DFT results

Formula & Space group & System & Theory & DOS within ~0.2 eV of EF [states/eV per atom] \\
\hline
W2N & I41/amd & on the lattice of Ta2N & GGA-PBEsol & 0.646 \\